Computed values

Crystal; Symmetry; System; Theory; Remark; Result
tetragonal Li3NbO4; I4/mmm; at 6 gigapascals; LDA; doubtful; "mean electronic relative permittivity 4.980; long-wavelength refractive index (mean over directions) 2.232"
triclinic CuGd3O6; P-1; -; r2SCAN; -; elastic Debye temperature 384.9 K
monoclinic Ba2BiO2SbTe3; Cm; -; r2SCAN-L; -; volume 30 Å³/atom
monoclinic CLaO; C2/m; -; PBEsol; -; "mean electronic relative permittivity 4.779; long-wavelength refractive index (mean over directions) 2.186"
monoclinic Al3N4Sc; Pm; -; r2SCAN; -; computed band gap 4.2 eV
tetragonal Cl4Cs2F2Mn; I4/mmm; -; r2SCAN; -; largest spin moment on one atom 2.675 μB
orthorhombic HgPb3SeTe3; Amm2; -; LDA; doubtful: it includes the strain energy of another functional's geometry; formation energy -0.3 eV/atom
rhombohedral CdPb3SnTe5; R3m; -; B3LYP; doubtful: it relaxed to a cell whose proportions differ from the given one's by over 8%; computed smallest direct gap 1.779 eV
tetragonal Al2InN4Y; I-4; -; PET-OMAD-S+D3(BJ) (machine-learned potential); -; "shear modulus (Hill average) 55.86 GPa; Young's modulus (Hill average) 150.1 GPa; elastic constant C11 220.7 GPa; elastic constant C12 136.3 GPa; elastic constant C13 141.4 GPa; elastic constant C33 174.3 GPa"
rock-salt CTi; Fm-3m; ε = +1.5% along [001], all other strain components zero; r2SCAN+rVV10; -; "resistivity times mean free path, ρλ (along c) 23.35 10⁻¹⁶ Ω m²; energy relative to the unstrained cell 3.587 meV/atom; uniaxial stress, positive in tension 7.452 GPa"
GaAl2As2Sb; I-4m2; -; PET-OMAD-S (machine-learned potential); -; "elastic constant C44 42.48 GPa; Poisson's ratio (Hill average) 0.269; Vickers hardness (empirical estimate) 4.888 GPa; longitudinal speed of sound in a polycrystal 4.820 km/s; transverse speed of sound in a polycrystal 2.711 km/s; elastic Debye temperature 307.8 K"
cubic Al2Li; Fm-3m; -; r2SCAN; -; "density of states within about 0.2 eV of the Fermi level 0.340 states/eV per atom; mean Fermi velocity 11.79 10⁵ m/s"
rhombohedral Al4Ge2LaNi; R-3m; -; vdW-DF-C09; doubtful: it includes the strain energy of another functional's geometry; formation energy -0.5 eV/atom
InGa3N3As; Cm; +3% biaxial strain in the (010) plane; BEEF-vdW; -; volume 16 Å³/atom
cubic Pb3Sn; Pm-3m; -; PET-OMAD-S (machine-learned potential); -; volume 29 Å³/atom
rhombohedral O6ScV3; R3; -; r2SCAN; -; volume 10 Å³/atom